Calculated properties

c-Si, copper substitutional, charge 0, spin 1/2, about Cs symmetry, nucleus: Si with 1 Cu at 2.28 Å and 3 Si at 2.32 to 2.37 Å, 3.8 Å from the atom with the most spin by r2SCAN on HSE06 geometries (remark: not the lowest state that a search found; not HSE06's ground state; may be spin-contaminated; sensitive to the k-mesh) -> net spin within the atom's Voronoi cell 0.079 electrons
baddeleyite-type HfO<sub>2</sub>, hafnium-site gold, charge +2, spin 1/2, about C1 symmetry, nucleus: Hf with 7 O at 2.02 to 2.24 Å, 2.15 Å from the atom with the most spin by r2SCAN on HSE06 geometries -> net spin within the atom's Voronoi cell -0.011 electrons
4H-SiC, pair made of carbon-site nitrogen and carbon-site boron, 4H polytype, charge +1, spin 1/2, on the hexagonal site of C and the quasi-cubic site of C, about C1 symmetry, nucleus: Si with 2 C at 1.87 Å, 1 N at 1.91 Å and 1 B at 1.92 Å, 1.92 Å from the atom with the most spin by HSE06 -> net spin within the atom's Voronoi cell 0.005 electrons, PAW-sphere s spin population of the atom -0.002 electrons, site-projected net spin of p character (PAW sphere) -0.004 electrons, atomic d spin population ρ<sub>d</sub> (PAW sphere) 0.005 electrons